DFT results

Within DFT-HSE06, near-interfacial C_i defect in an a-HfO2/a-InGaZn4O7 stack (1.1 Å into the amorphous InGaZn4O7 from interface 2, bonded to 3 O at charge +4, bonded to 1 In + 2 O at charge 0) (remark: one site in one model; one charge is only metastable; includes a wider rearrangement of the stack; the defect moves or rebonds away from this site; not converged with the cell's size; its depth differs with its charge; this method missed its lab check) is found to have an ε(+2/+1) − E_VBM, a-InGaZn4O7 of 4.32 eV, a trap depth below the conduction band of amorphous InGaZn4O7, +2/+1 transition of -1.84 eV, an ε(+2/+1) − E_VBM, a-HfO2 of 4.34 eV and a trap depth below the conduction band of amorphous HfO2, +2/+1 transition of 1.22 eV.